Mg2SnSiAs4 (space group I-4) by r²SCAN+rVV10 → calculated minimum direct energy gap 1.58 eV
potassium bismuthate (space group R-3c, rhombohedral) by hybrid DFT (HSE06) → calculated minimum direct energy gap 2.74 eV, calculated fundamental gap including spin–orbit effects 2.69 eV; vs observed: KBiO3 (phase not stated): band gap 2.04 eV
Y2MgGeO6 (space group R3) by hybrid DFT (HSE06) → calculated minimum direct energy gap 6.52 eV
Ga9Sb7Se9 (space group P3, trigonal) by hybrid DFT (HSE06) → calculated minimum direct energy gap 1.26 eV, calculated fundamental gap including spin–orbit effects 1.12 eV
Ba2CaSi2O5Br4 (space group P4212) by hybrid DFT (HSE06) → calculated minimum direct energy gap 5.40 eV, calculated fundamental gap including spin–orbit effects 5.35 eV
Se2Te4W3 (space group C2/c, monoclinic) by hybrid DFT (HSE06) → calculated minimum direct energy gap 1.56 eV, calculated fundamental gap including spin–orbit effects 1.15 eV
sodium ditungstate (space group Cmce, orthorhombic) by hybrid DFT (HSE06) → calculated minimum direct energy gap 5.47 eV, calculated fundamental gap including spin–orbit effects 5.28 eV
Li12Mo5O24U (space group P1, triclinic) by hybrid DFT (HSE06) → calculated minimum direct energy gap 4.04 eV, crystallographic density Dx 3.45 g/cc